InAlO<sub>3</sub> (space group R3m) by PBEsol -> formation enthalpy -1.96 eV per atom
HfTa<sub>3</sub>Si<sub>4</sub> (space group Pm) by LAK (remark: doubtful: it includes the strain energy of another functional's geometry) -> formation enthalpy -0.46 eV per atom